Calculated properties

formula & symmetry & system & functional & result & lab value \\
\hline
zinc silicon nitride (ZnSiN$_2$) & R3m, rhombohedral & -0.75% biaxial strain parallel to (0001) & PBEsol+D3(BJ) & electron band mass 0.23 m_0 & - \\
Zn$_3$NSb & Pm-3m, cubic & - & PBE+D3(BJ) & volume 15.5 Å³/atom & - \\
Nb$_2$Mo$_3$ & R-3m, rhombohedral & - & GGA-PBEsol & basal-plane ρλ 7.095 10⁻¹⁶ Ω m²; ρ$_{0λ}$ along c 7.387 10⁻¹⁶ Ω m²; Poisson's ratio (Voigt–Reuss–Hill average) 0.324; longitudinal sound speed in the polycrystalline material 6.143 km/s; transverse acoustic velocity v$_T$ in polycrystalline form 3.136 km/s; θ$_D$ from the mean sound velocity 414.1 K & Nb0.4Mo0.6 (alloy, bcc, Im-3m): Debye temperature 429 K (calorimetric) \\
hcp Re & P63/mmc & at 10 GPa & GGA-PBEsol & electronic DOS in a window of about ±0.2 eV centered on the Fermi energy 0.767 states/eV per atom; directionally averaged bare plasma frequency 7.962 eV; ħω_p,ab 7.344 eV; ħω_p,c 9.072 eV; mean ρ$_0$ × λ over crystal directions 5.660 10⁻¹⁶ Ω m²; basal-plane ρλ 6.608 10⁻¹⁶ Ω m² & - \\